Simulation summary

Within ωB97M-V/SMD//B3LYP-D4, HF-induced splitting of SnF$_{3}$-OSn(OH)$_{3}$ (SnO$_{2}$ model cluster) at its Sn–O bond under aqueous conditions (3 added explicit waters, c(etchant) = 1 mol/L, via initial addition of the new group to the metal) (remark: this method missed its lab check; the change with temperature is unreliable; the metal has fewer neighbors than in many solids, so may react far more easily than its film; the metal may hold too few waters; ωB97M-V's barriers on metals are below measured ones; forms with a further bridge, which can be much lower, were left out) is found to have a Gibbs energy barrier at 80 °C (largest rise from the reactants or any minimum reached first) of 69.4 kJ/mol and a log10 of the Eyring rate per bond in s⁻¹ (80 °C, 1 mol/L of etchant) of 2.6.